The reaction Ru(tmm)(CO)3 → C7H5O3Ru* + H* (by C-H scission; Ru(tmm)(CO)3 = tricarbonyl(trimethylenemethane)ruthenium) at a full inhibitor layer of (dimethylamino)trimethylsilane (bound by SiMe3(NMe2) → SiC5H14N* + ½ H2; 2.0 per nm²), less one molecule per cell, on clean W(110) (lateral cell area 1.48 nm², under 10 Pa of gas) was studied in transition-state theory on optB88-vdW//r2SCAN+rVV10 (remark: not checked against measurements; with estimated vibrations), where its log10 of the surface reaction rate constant relative to the adsorbed state, k in s⁻¹, T = 250 °C equals 7.7.
The reaction BuSH → SBu* + H* (by S-H scission, opening one of the surface's Si-O bonds; BuSH = butanethiol) on α-cristobalite SiO2(101) with 4.9 OCH3 per nm² (1.63 nm² cell, gas at 10 Pa) was studied in transition-state theory on rev-vdW-DF2//r2SCAN+rVV10 (remark: this method missed its lab check on sticking probabilities; with estimated vibrations), where its log10 of the surface reaction rate constant relative to the adsorbed state, k in s⁻¹, T = 250 °C equals -7.4.
The reaction [C2H5O]* + RuCp2 → C5H5* + [C2H5O]Ru(C5H5) (RuCp2 = bis(cyclopentadienyl)ruthenium) at a full inhibitor layer of ethanol (bound by EtOH → C2H5O* + ½ H2; 5.7 per nm²), less one molecule per cell, on clean Ru(0001) (lateral cell area 1.57 nm², under 10 Pa of gas) was studied in transition-state theory on rev-vdW-DF2//r2SCAN+rVV10 (remark: not checked against measurements; a lower path may exist; an inhibitor lifts off the surface, over an unknown barrier; from a constrained structure, not a true saddle; with estimated vibrations), where its log10 of the surface reaction rate constant relative to the adsorbed state, k in s⁻¹, T = 250 °C equals -6.2.
Within transition-state theory on HSE06-D3(BJ)//r2SCAN+rVV10, the reaction N-H* + MoCl5 → N-MoCl4* + HCl at a full inhibitor layer of 1,2-ethanedithiol (bound by ethanedithiol + NH2* → C2H5S2* + NH3; 3.4 per nm²) on amorphous Si3N4 surface with 4.3 NH2 nm⁻² and 4.3 NH nm⁻² (lateral cell area 1.16 nm², under 10 Pa of gas) (remark: not checked against measurements; its edge-sharing tetrahedra may be unusually reactive; one patch of a glass that a learned potential made; the reference layer relaxed to a lower form; the slab has a lower form; with estimated vibrations) is found to have a log10 of the surface reaction rate constant relative to the adsorbed state, k in s⁻¹, T = 400 °C of -5.5.
The reaction O-[C3H9Si]* + MoCl5 → O-MoCl4* + [C3H9Si]Cl at a full inhibitor layer of (dimethylamino)trimethylsilane (bound by SiMe3(NMe2) + H* → SiC3H9* + C2H7N; 3.0 per nm²), less one molecule per cell, on hydroxylated m-ZrO2(-111) slab carrying 4.5 bridging OH per nm² (lateral cell area 1.33 nm², under 10 Pa of gas) was studied in transition-state theory on rev-vdW-DF2//r2SCAN+rVV10 (remark: not checked against measurements; an unconfirmed saddle; other bonds change too; with estimated vibrations), where its log10 of the surface reaction rate constant relative to the adsorbed state, k in s⁻¹, T = 400 °C equals 4.2.
Within transition-state theory on HSE06-D3(BJ)//r2SCAN+rVV10, the reaction O-H* + Mo(cht)(CO)3 → O-Mo(CO)3(cht·H)* (Mo(cht)(CO)3 = tricarbonyl(cycloheptatriene)molybdenum) on amorphous Al2O3 with 7.2 OH/nm² (lateral cell area 1.11 nm², under 10 Pa of gas) (remark: r2SCAN+rVV10 missed its lab check on sticking probabilities; a lower path may exist; one patch of a glass that a learned potential made; the slab has a lower form; with estimated vibrations) is found to have a log10 of the surface reaction rate constant relative to the adsorbed state, k in s⁻¹, T = 250 °C of -0.6.
The reaction OH* + SiMe3(NHSiMe3) → hmds* + H2O (SiMe3(NHSiMe3) = hexamethyldisilazane) on amorphous HfO2 with 6.7 OH/nm² (lateral cell area 1.19 nm², under 10 Pa of gas) was studied in transition-state theory on ωB97M-V//r2SCAN+rVV10 (remark: r2SCAN+rVV10 missed its lab check on sticking probabilities; one patch of a glass that a learned potential made; with estimated vibrations), where its log10 of the surface reaction rate constant relative to the adsorbed state, k in s⁻¹, T = 250 °C equals 1.3.
Within transition-state theory on optB88-vdW//r2SCAN+rVV10, the reaction HfCp(NMe2)3 → Hf(C5H5)(NMe2)2* + NMe2* (HfCp(NMe2)3 = (cyclopentadienyl)tris(dimethylamido)hafnium) at a full inhibitor layer of 3-hexyne (bound by hexyne → C6H9* + ½ H2; 2.7 per nm²) on clean Cu(111) (lateral cell area 1.48 nm², under 10 Pa of gas) (remark: not checked against measurements; from a constrained structure, not a true saddle; with estimated vibrations) is found to have a log10 of the surface reaction rate constant relative to the adsorbed state, k in s⁻¹, T = 250 °C of -17.6.
The reaction [C2H6N]* + Ru(EtCp)2 → EtCp* + [C2H6N]Ru(EtCp) (Ru(EtCp)2 = bis(ethylcyclopentadienyl)ruthenium) at a full inhibitor layer of bis(dimethylamino)dimethylsilane (bound by SiMe2(NMe2)2 → SiC4H12N* + C2H6N*; 1.1 per nm²) on TiN (100), bare (lateral cell area 1.78 nm², under 10 Pa of gas) was studied in transition-state theory on rev-vdW-DF2//r2SCAN+rVV10 (remark: not checked against measurements; from a constrained structure, not a true saddle; with estimated vibrations), where its log10 of the surface reaction rate constant relative to the adsorbed state, k in s⁻¹, T = 250 °C equals -25.7.
Within transition-state theory on rev-vdW-DF2//r2SCAN+rVV10, the reaction [C5H13O2Si]* + Ru(tmm)(CO)3 → [C5H13O2Si]Ru(tmm)(CO)2* + CO (Ru(tmm)(CO)3 = tricarbonyl(trimethylenemethane)ruthenium) at a full inhibitor layer of trimethoxy(propyl)silane (bound by Si(nPr)(OMe)3 + H* → SiC5H13O2* + CH4O; 1.6 per nm²) on amorphous Ta2O5 with 4.7 OH per nm² (1.27 nm² cell, gas at 10 Pa) (remark: not checked against measurements; an unconfirmed saddle; one patch of a glass that a learned potential made; the slab has a lower form; with estimated vibrations) is found to have a log10 of the surface reaction rate constant relative to the adsorbed state, k in s⁻¹, T = 250 °C of -4.9.